Simulation summary

crystal	space group	system	method	remark	result
CoPdPAs	Pmm2	-	DFT-r2SCAN	-	mean density of states in a window of roughly ±0.2 eV centred on EF 0.461 states/eV per atom
ScAuZn	Cmcm	-	r2SCAN+rVV10	-	mean density of states in a window of roughly ±0.2 eV centred on EF 0.379 states/eV per atom
tetragonal PbCr2SiO6	P4mm, #99	at the lattice parameters of PbCr2GeO6	DFT (LDA)	-	mean density of states in a window of roughly ±0.2 eV centred on EF 0.387 states/eV per atom; near-EF spin polarization 98.73 %; largest local magnetic moment (spin contribution) 2.110 μB
antiperovskite ZnCo3C	-	-	PW91	-	mean density of states in a window of roughly ±0.2 eV centred on EF 0.787 states/eV per atom; near-EF spin polarization -59.86 %; largest local magnetic moment (spin contribution) 0.395 μB
bcc Ag	-	-	DFT-PBE	doubtful	mean density of states in a window of roughly ±0.2 eV centred on EF 0.279 states/eV per atom
tetragonal SrCaRu2O6	I-42m, #121	-	DFT-PBEsol	-	mean density of states in a window of roughly ±0.2 eV centred on EF 0.590 states/eV per atom; near-EF spin polarization -22.07 %; largest local magnetic moment (spin contribution) 0.855 μB
W2CoNi	P4/mmm	-	DFT-PBE	not the ground state	mean density of states in a window of roughly ±0.2 eV centred on EF 1.176 states/eV per atom; near-EF spin polarization 1.19 %; largest local magnetic moment (spin contribution) 0.546 μB
hexagonal PTaC2	P63mc, #186	-	PBE+D3(BJ)	-	mean density of states in a window of roughly ±0.2 eV centred on EF 0.697 states/eV per atom
tetragonal NbRh	P4/mmm, #123	-	DFT-PBE	-	mean density of states in a window of roughly ±0.2 eV centred on EF 0.848 states/eV per atom; ⟨vF⟩ 5.910 10⁵ m/s
GaSnN2	R-3m	at 7.5 GPa	AM05	-	mean density of states in a window of roughly ±0.2 eV centred on EF 0.215 states/eV per atom; ⟨vF⟩ 8.532 10⁵ m/s
NiSe	P42/mmc	-1.5% uniaxial strain along [001]	DFT-PBEsol	doubtful: the average over energy may be far from the value at the Fermi level itself, and can even change the other way	mean density of states in a window of roughly ±0.2 eV centred on EF 0.408 states/eV per atom
rhombohedral Ga2NP	R3m, #160	-	DFT-PBEsol	-	mean density of states in a window of roughly ±0.2 eV centred on EF 0.080 states/eV per atom
ZrCuPb2	P4/nmm	+3.6% biaxial strain in the (001) plane	DFT (LDA)	-	mean density of states in a window of roughly ±0.2 eV centred on EF 0.530 states/eV per atom
Al2B2N3P	Pmm2	-	DFT-PBE	-	mean density of states in a window of roughly ±0.2 eV centred on EF 0.165 states/eV per atom
cubic CaLaNi2O6	Fm-3m, #225	-	DFT-r2SCAN	doubtful	mean density of states in a window of roughly ±0.2 eV centred on EF 0.206 states/eV per atom; near-EF spin polarization 48.20 %
TaNbS2Se2	-	ultrathin sheet, strained +0.8% along both in-plane axes	DFT-r2SCAN	-	mean density of states in a window of roughly ±0.2 eV centred on EF 0.485 states/eV per atom
D022 TaGa3	-	-	DFT-PBE	-	mean density of states in a window of roughly ±0.2 eV centred on EF 0.200 states/eV per atom; ⟨vF⟩ 4.364 10⁵ m/s
rhombohedral GeSb2S4	R-3m, #166	(0001) plane strained biaxially by -0.5%	optB86b-vdW	-	mean density of states in a window of roughly ±0.2 eV centred on EF 0.371 states/eV per atom
monoclinic Mn2IrCo	C2/m, #12	at 7.5 GPa	WC	not the ground state	mean density of states in a window of roughly ±0.2 eV centred on EF 1.508 states/eV per atom; ⟨vF⟩ 2.842 10⁵ m/s; largest local magnetic moment (spin contribution) 0.000 μB
Ni3Sb	Pmmn	-	DFT-PBE	-	mean density of states in a window of roughly ±0.2 eV centred on EF 0.775 states/eV per atom
hexagonal HfW4C5	P-6m2, #187	-	DFT-r2SCAN	-	mean density of states in a window of roughly ±0.2 eV centred on EF 0.331 states/eV per atom
rhombohedral VMoC2	R-3m, #166	-	DFT-PBE	-	mean density of states in a window of roughly ±0.2 eV centred on EF 0.549 states/eV per atom; ⟨vF⟩ 5.254 10⁵ m/s
cubic TaOs2Al	Fm-3m, #225	at the lattice parameters of VOs2Al	r2SCAN+rVV10	-	mean density of states in a window of roughly ±0.2 eV centred on EF 0.042 states/eV per atom
tetragonal CdBi2	I4122, #98	-	DFT-PBEsol	doubtful	mean density of states in a window of roughly ±0.2 eV centred on EF 0.140 states/eV per atom
tetragonal TiTaRu2	P4/mmm, #123	+1% (001) biaxial strain, out-of-plane dimension fixed	DFT-PBE	doubtful: the average over energy may be far from the value at the Fermi level itself, and can even change the other way	mean density of states in a window of roughly ±0.2 eV centred on EF 0.846 states/eV per atom
tetragonal NiCuAl2	P4/mmm, #123	uniaxial strain ∥ [001]: +3%	revPBE	-	mean density of states in a window of roughly ±0.2 eV centred on EF 0.239 states/eV per atom; ⟨vF⟩ 9.002 10⁵ m/s; uniaxial stress σ (positive in tension) 1.879 GPa
rhombohedral MnPbO3	R-3c, #167	at 2.5 GPa	DFT-PBE	-	mean density of states in a window of roughly ±0.2 eV centred on EF 0.268 states/eV per atom; near-EF spin polarization 89.82 %; largest local magnetic moment (spin contribution) 2.997 μB
rhombohedral AgRuOS	R3m, #160	-	DFT-r2SCAN	-	mean density of states in a window of roughly ±0.2 eV centred on EF 0.434 states/eV per atom; ⟨vF⟩ 2.557 10⁵ m/s; near-EF spin polarization -89.79 %; largest local magnetic moment (spin contribution) 0.995 μB
rhombohedral TiNb4C2N3	R-3m, #166	at 7.5 GPa	DFT-r2SCAN	-	mean density of states in a window of roughly ±0.2 eV centred on EF 0.367 states/eV per atom
trigonal HfNbN2	P-3m1, #164	at the lattice parameters of HfZrN2	DFT-PBE	doubtful	mean density of states in a window of roughly ±0.2 eV centred on EF 0.218 states/eV per atom
tetragonal Ca2BiTaO6	P4/mmm, #123	-	BLYP	-	mean density of states in a window of roughly ±0.2 eV centred on EF 0.084 states/eV per atom
rock-salt ScN	Fm-3m	-3.6% uniaxial strain along [110]	TPSS	-	mean density of states in a window of roughly ±0.2 eV centred on EF 0.025 states/eV per atom